compound, symmetry, system, theory, remark, result, measured
Na2S, P63/mmc, -, DFT-PBEsol, -, density 2.159 g/cm³; mean distance to the nearest neighbour 2.824 Å; lattice constant a 4.632 Å; lattice constant c 6.462 Å; mean distance from the Na site to its first shell of neighbours 3.057 Å, Na2S (Fm-3m): density = 1.856 g/cm³ (293 K)
ordered In0.5Ga0.5AlSe3, P-3m1, +3% biaxial strain in the (10-10) plane, PBE+D3(BJ), -, volume 24.3 Å³/atom, -
Sr2ZnS3, Pnma, +1.2% biaxial strain in the (001) plane, AM05, -, calculated band gap 2.39 eV, -
Pb3HfTi2O9, P4mm, -, DFT-PBE, -, hole mass (harmonic mean over directions) 0.588 m_e, -
Sn2GeSeTe2, P-3m1, -, PET-OMAD-S (machine-learned potential), -, formation energy -0.28 eV/atom, -
CrNbS4, P-6m2, -, LDA (VWN), doubtful, density of states within about 0.2 eV of the Fermi level 0.488 states/eV per atom, -
HfSe2, Pa-3, -, rev-vdW-DF2, doubtful: the gap is so narrow that the bands may be crossed or inverted, calculated band gap 0.07 eV, HfSe2 (1T): band gap = 1.1 eV (indirect)
SnPbSi2P2As2, Cm, -, DFT-PBE, -, density of states within about 0.4 eV of the Fermi level 0.360 states/eV per atom, -
WMo3Te8, Pmm2, -, r2SCAN+rVV10, doubtful, electron effective mass 0.51 m_e, -
valentinite (Sb2O3), -, +1.5% biaxial strain in the (001) plane, DFT-PBEsol, -, calculated smallest direct gap 2.054 eV, "unstrained Sb2O3 (orthorhombic, Pccn): optical gap = 3.3 eV"
LiPSe2, Cc, -, PET-OMAD-S (machine-learned potential), without LO-TO splitting, highest zone-center phonon 384 cm-1, -
rhombohedral BiAlO3, R3c, -, HSE06@PBE, -, calculated band gap 4.05 eV, -
ordered In0.5Ga0.5AlO3, R3, -3% uniaxial strain along [11-20], DFT-PBE, -, lattice constant c 13.58 Å; density 5.615 g/cm³; mean distance to the nearest neighbour 1.909 Å; shortest distance from Ga to its first shell of neighbours 1.940 Å; longest distance from Ga to its first shell of neighbours 2.121 Å; mean transverse strain 0.944 %, -
InGa3Al2N6, P3m1, +2.25% biaxial strain in the (0001) plane, PBE0@PBE, -, calculated band gap 2.86 eV, -
LiAu7O4, C2/m, -, SevenNet-l3i5 (machine-learned potential), -, volume 16.7 Å³/atom, -
NbV, Cmmm, +0.75% shear strain between [100] and [001], DFT-PBE, -, lowest optical phonon at the zone centre (negative if imaginary) 141.6 cm⁻¹, -